Calculated properties

Q: What does r²SCAN give for the (100) surface of CaAg2GeS4 (space group I222) (13.5 Å film)?
A: The ionization potential is 5.84 eV.

Q: What does r²SCAN give for a BeZnTe2(010) slab (space group Cm, no. 8) (film 6.2 angstroms in thickness)?
A: The ionization potential is 5.58 eV.

Q: What does HSE12s give for a double perovskite Ca2CrSbO6(010) slab (film 11.0 angstroms in thickness)?
A: The ionization potential is 6.39 eV.

Q: What does HISS give for an ordered Cd0.4Zn0.6S(010) slab (space group Cm, no. 8) (film 3.9 angstroms in thickness)?
A: The ionization potential is 7.08 eV.

Q: What does r2SCAN+D3(BJ)-ATM give for a K2TlCl3(001) slab (space group Immm, no. 71) (film 13.3 angstroms in thickness)?
A: The ionization potential is 5.13 eV.

Q: What does HSEsol give for an ordered PbSe0.5Te0.5(11-20) slab (space group R3m, no. 160) (film 4.3 angstroms in thickness)?
A: The ionization potential is 5.17 eV.

Task: estimate the DFT-LDA result for an aluminium antimonide(001) slab (space group P42/mnm, no. 136) (film 10.9 angstroms in thickness).
Answer: ionization potential 5.00 eV
When AlSb (phase not stated) is measured, the ionisation energy is 5.22 eV (photothreshold).

Task: estimate the GGA-PBEsol result for a SrTcO3(110) slab (space group C2/m, no. 12) (film 10.4 angstroms in thickness).
Answer: ionization potential 3.71 eV

Task: estimate the r²SCAN result for a KAuSe(010) slab (space group Cmcm, no. 63) (film 8.1 angstroms in thickness).
Answer: ionization potential 4.66 eV

Task: estimate the WC result for the (11-20) surface of InSbTe2 (space group R3m) (6.4 Å film).
Answer: ionization potential 4.26 eV

Task: estimate the GGA-PBEsol result for a BeHgZnTe3(010) slab (space group Imm2, no. 44) (film 4.3 angstroms in thickness).
Answer: ionization potential 4.98 eV

Task: estimate the HSE result for the (010) surface of InAlSe2 (space group P-1) (15.1 Å film).
Answer: ionization potential 5.33 eV

Task: estimate the sX-LDA result for a Pb2HgO2Cl2(010) slab (space group C2/m, no. 12) (film 9.7 angstroms in thickness).
Answer: ionization potential 6.51 eV

Task: estimate the HSEsol+SOC result for a BiSO(100) slab (space group I4/mmm, no. 139) (film 3.9 angstroms in thickness).
Answer: ionization potential 5.79 eV

Task: estimate the HSE result for a (010) film of Ga3Al2NP4 (about 8 Å thick (on the ordered crystal's own axes), with Sb for the outermost P).
Answer: ionization potential 5.24 eV

Q: What does GGA-PBEsol give for an Ag2InGaTe4(100) slab (space group I-42m, no. 121) (film 12.5 angstroms in thickness)?
A: The ionization potential is 4.63 eV.